DFT results

a-SiO2 surface at a coverage of 4.1 OH/nm², band of the bend of OH bonded to Si (the highest in wavenumber of 3 such; one mode per cell) at the reacting site after the step O-H* + O-MoOCl3* → (O)2MoOCl2* + HCl (earlier: MoOCl4 binds at O-H and loses Cl as HCl), 1.5 nm² per periodic cell / GGA-PBEsol (remark: not checked against measurements; one small patch, and a learned potential made the glass; another conformer than in r2SCAN+rVV10; the product may have lower forms) / per-cell infrared absorption intensity for light polarized normal to the surface 26 km/mol